Formula, Space group, Method, Result
LiCa₃RuO₆, R3̄c, DFT-r2SCAN, bulk modulus 114 GPa
AgFe₂AlTe₄, I4̄2m, DFT-HSE06, calculated band gap 2.1 eV